Computed values

According to LAK on r2SCAN geometries, a Zn atom (neighbours O at 1.92, 1.97 and 1.98 Å; H at 1.66 Å; nearest metal Zn at 2.52 Å; 1.66 Å from the defect) at interstitial H (charge -1; as H on metal; nearest metals Zn at 1.7 Å, Zn at 1.7 Å, Ga at 2.9 Å, Zn at 3.2 Å and Zn at 3.2 Å) in amorphous gallium zinc oxide with an atomic Ga:Zn ratio of 1:5 (remark: such values missed their lab check; a learned potential made the glass; usually not the lowest form at this charge) has a nuclear quadrupole coupling constant C_Q of ⁶⁷Zn of -15.4 MHz and an electric field gradient asymmetry parameter of 0.78.
According to r2SCAN meta-GGA, a Zn atom (bonded to 4 O at 1.91 to 2.05 Å) in amorphous indium zinc oxide with an atomic In:Zn ratio of 1:5 (sample 5, generated by quenching, no defect introduced) (remark: such values missed their lab check; a learned potential made the glass) has a nuclear quadrupole coupling constant C_Q of ⁶⁷Zn of 28.4 MHz and an electric field gradient asymmetry parameter of 0.67.
According to r2SCAN meta-GGA, a Zn atom (bonded to 4 O; 2.48 Å from the defect) at interstitial H (charge -1; as a hydroxyl; nearest metals Zn at 2.5 Å, In at 2.5 Å, Zn at 2.6 Å, In at 2.7 Å and Zn at 2.7 Å) in amorphous indium zinc oxide with an atomic In:Zn ratio of 1:3 (remark: such values missed their lab check; a learned potential made the glass; it may ionize in a larger cell; metals trap two of the electrons, and in HSE06 such forms are almost never as stable as charge +1) has a nuclear quadrupole coupling constant C_Q of ⁶⁷Zn of -28.6 MHz and an electric field gradient asymmetry parameter of 0.18.
At the r2SCAN meta-GGA level, a Zn atom (bonded to 4 O; 3.00 Å from the defect) at interstitial H (charge -1; as H on metal; nearest metals Zn at 1.6 Å, Zn at 1.9 Å, In at 2.2 Å, Zn at 3.0 Å and In at 3.4 Å) in amorphous In-Zn oxide (In:Zn = 1:2) (remark: such values missed their lab check; a learned potential made the glass; usually not the lowest form at this charge) shows a nuclear quadrupole coupling constant C_Q of ⁶⁷Zn of 43.9 MHz and an electric field gradient asymmetry parameter of 0.45.
At the r2SCAN meta-GGA level, a Zn atom (neighbours O at 1.99, 2.00 and 2.02 Å; H at 1.67 Å; nearest metal Zn at 3.02 Å; 1.67 Å from the defect) at interstitial H (charge -1; as H on metal; nearest metals Zn at 1.7 Å, In at 2.0 Å, Zn at 2.5 Å, In at 3.1 Å and In at 3.3 Å) in amorphous indium zinc oxide with an atomic In:Zn ratio of 2:1 (remark: such values missed their lab check; a learned potential made the glass; usually not the lowest form at this charge; includes a lasting rearrangement of the glass) shows a nuclear quadrupole coupling constant C_Q of ⁶⁷Zn of -15.6 MHz and an electric field gradient asymmetry parameter of 0.82.
At the r2SCAN meta-GGA level, a Zn atom (with a share of the trapped electrons; neighbours O at 1.96, 1.99 and 2.07 Å; nearest metal Ga at 2.55 Å; 1.65 Å from the defect) at an O vacancy (charge 0; the missing O was bonded to 1 Ga and 3 Zn; nearest metals Ga at 1.4 Å, Zn at 1.6 Å, Zn at 2.2 Å, Zn at 2.3 Å and Zn at 3.2 Å) in amorphous gallium zinc oxide with an atomic Ga:Zn ratio of 1:2 (remark: such values missed their lab check; a learned potential made the glass) shows a nuclear quadrupole coupling constant C_Q of ⁶⁷Zn of 9.5 MHz and an electric field gradient asymmetry parameter of 0.45.
According to HSE06 on r2SCAN geometries, a Zn atom (bonded to 4 O; 3.76 Å from the defect) at an O vacancy (charge 0; the missing O was bonded to 3 Ga; nearest metals Ga at 1.5 Å, Ga at 1.9 Å, Ga at 2.1 Å, Zn at 3.2 Å and Zn at 3.6 Å) in amorphous Ga-Zn oxide (Ga:Zn = 1:1) (remark: such values missed their lab check; a learned potential made the glass; includes a lasting rearrangement of the glass) has a nuclear quadrupole coupling constant C_Q of ⁶⁷Zn of -22.2 MHz.
At the r2SCAN meta-GGA level, a Zn atom (bonded to 5 O at 1.92 to 2.20 Å) in In-Ga-Zn oxide (amorphous, 2:1:3 metal atomic ratio) (sample 6, generated by quenching, no defect introduced) (remark: such values missed their lab check; a learned potential made the glass; the sign means little, as η is near 1) shows a nuclear quadrupole coupling constant C_Q of ⁶⁷Zn of 27.2 MHz and an electric field gradient asymmetry parameter of 0.92.
According to HSE06 on r2SCAN geometries, a Zn atom (bonded to 4 O; to 5 O without the defect; 2.37 Å from the defect) at an O vacancy holding one H (charge -1; as H on metal; the missing O was bonded to 2 In and 2 Zn; nearest metals In at 1.7 Å, Zn at 1.9 Å, In at 2.1 Å, Zn at 2.4 Å and Ga at 3.4 Å) in amorphous InGaZnO4 quenched at 3 K/ps (remark: such values missed their lab check; a learned potential made the glass; it may ionize in a larger cell; metals trap two of the electrons, and in HSE06 such forms are almost never as stable as charge +1) has a nuclear quadrupole coupling constant C_Q of ⁶⁷Zn of 24.2 MHz.
According to LAK on r2SCAN geometries, a Zn atom (bonded to 4 O; 3.89 Å from the defect) at an O vacancy holding one H (charge +1; as H on metal; the missing O was bonded to 2 In and 1 Zn; nearest metals In at 2.1 Å, Zn at 2.5 Å, Zn at 2.6 Å, In at 2.7 Å and Zn at 3.2 Å) in In-Ga-Zn oxide (amorphous, 2:1:2 metal atomic ratio) (remark: such values missed their lab check; a learned potential made the glass) has a nuclear quadrupole coupling constant C_Q of ⁶⁷Zn of 28.6 MHz.
According to LAK on r2SCAN geometries, a Zn atom (bonded to 5 O; 3.65 Å from the defect) at an O vacancy with one H 2.8 Å away (charge -1; as H on metal; the missing O was bonded to 2 In, 1 Ga and 1 Zn; the metals nearest to the vacant site are In at 1.5 Å, In at 2.1 Å, Zn at 2.2 Å, Ga at 2.2 Å and Ga at 3.4 Å) in amorphous In-Ga-Zn oxide (In:Ga:Zn = 3:1:2) (remark: such values missed their lab check; a learned potential made the glass; metals trap two of the electrons, and in HSE06 such forms are almost never as stable as charge +1) has a nuclear quadrupole coupling constant C_Q of ⁶⁷Zn of -26.6 MHz.
According to r2SCAN meta-GGA, a Zn atom (bonded to 4 O; 2.75 Å from the defect) at an O vacancy holding one H (charge +1; as H on metal; the missing O was bonded to 1 In and 2 Ga; nearest metals Ga at 1.8 Å, In at 2.3 Å, Zn at 2.8 Å, Zn at 2.8 Å and Zn at 3.1 Å) in In-Ga-Zn oxide (amorphous, 1:2:1 metal atomic ratio) (remark: such values missed their lab check; a learned potential made the glass) has a nuclear quadrupole coupling constant C_Q of ⁶⁷Zn of 12.6 MHz and an electric field gradient asymmetry parameter of 0.74.
At the r2SCAN meta-GGA level, a Zn atom (bonded to 4 O; 3.51 Å from the defect) at interstitial H (charge -1; as H on metal; nearest metals Zn at 1.7 Å, Zn at 1.9 Å, In at 2.3 Å, Zn at 2.5 Å and Zn at 3.1 Å) in In-Ga-Zn oxide (amorphous, 5:1:6 metal atomic ratio) (remark: such values missed their lab check; a learned potential made the glass; usually not the lowest form at this charge; includes a lasting rearrangement of the glass) shows a nuclear quadrupole coupling constant C_Q of ⁶⁷Zn of 20.7 MHz and an electric field gradient asymmetry parameter of 0.48.
At the LAK on r2SCAN geometries level, a Zn atom (bonded to 4 O; 3.75 Å from the defect) at an O vacancy (charge 0; the missing O was bonded to 2 Ga and 1 Zn; nearest metals Ga at 1.5 Å, Ga at 1.6 Å, Zn at 2.4 Å, Zn at 3.1 Å and Ga at 3.2 Å) in amorphous Ga-Zn oxide (Ga:Zn = 2:1) (remark: such values missed their lab check; a learned potential made the glass) shows a nuclear quadrupole coupling constant C_Q of ⁶⁷Zn of -24.1 MHz.
At the r2SCAN meta-GGA level, a Zn atom (bonded to 4 O at 1.92 to 2.20 Å) in amorphous gallium zinc oxide with an atomic Ga:Zn ratio of 5:1 (sample 4, generated by quenching, no defect introduced) (remark: such values missed their lab check; a learned potential made the glass) shows a nuclear quadrupole coupling constant C_Q of ⁶⁷Zn of 45.1 MHz and an electric field gradient asymmetry parameter of 0.57.
According to HSE06 on r2SCAN geometries, a Zn atom (bonded to 4 O; 3.80 Å from the defect) at an O vacancy holding two H (charge +2; as one H on metal and a hydroxyl; the missing O was bonded to 3 Ga; nearest metals Ga at 1.5 Å, Zn at 2.9 Å, Ga at 3.0 Å, Ga at 3.0 Å and Ga at 3.0 Å) in In-Ga-Zn oxide (amorphous, 1:4:1 metal atomic ratio) (remark: such values missed their lab check; a learned potential made the glass; includes a lasting rearrangement of the glass) has a nuclear quadrupole coupling constant C_Q of ⁶⁷Zn of -21.8 MHz.